{"compound": "phosphorus impurity at the CSL Σ9 (221)[1-10] symmetric tilt boundary in fcc rhodium", "system": "Rh-site substitution, d = 0.6 Å from the GB plane, GB area per solute 0.87 nm²", "method": "r²SCAN", "remark": "this method missed its lab check", "segregation energy relative to a substitutional site in bulk Rh (negative = favorable segregation) [eV]": -1.19}